DFT results

LuF3 (lutetium trifluoride) (Pnma, #62), (111) surface plane; DFT-r2SCAN; surface energy 0.76 J/m²
Hf3Zr4TaC4N4 (P63/mmc); DFT-r2SCAN; theoretical band gap 0.00 eV
Sc2Ga4O9 (C2/m, #12); DFT-r2SCAN; shear modulus 70 GPa; Young's modulus 185 GPa
wolframite-type gallium tantalate(011) (P2/c, #13); DFT-r2SCAN; surface energy 1.16 J/m²
LiBiMg7Sn3O16 (P1, #1); DFT-HSE06; theoretical least direct gap 3.05 eV
chalcopyrite LGSe; r²SCAN+rVV10, without spin-orbit coupling, at 300 K; density-of-states mass of the electrons 0.28 mₑ; density-of-states mass of the holes 0.73 mₑ
ZnB6N6 (P31m, #157); DFT-r2SCAN; volume 15.4 Å³ per atom
ZrRuTe(100) (F-43m, #216); r²SCAN+rVV10; surface energy 1.89 J/m²
Mg21Ta10N30 (P-1, #2), interstitial H atom; DFT-r2SCAN; volume that one added H atom takes up 0.1 Å³; change of the cell's net moment with one H atom added 0.00 μB
YSc2SbO7 (Cmcm, #63); DFT-r2SCAN; volume 11.9 Å³ per atom
Ga6SbIO14F2(100) (Imm2, #44); r²SCAN+rVV10; semilocal electron affinity 7.15 eV; semilocal ionisation energy 8.14 eV
CdAl2O4 (Pnma), start: HSE06; G₀W₀@HSE06 with spin-orbit coupling; theoretical band gap 5.65 eV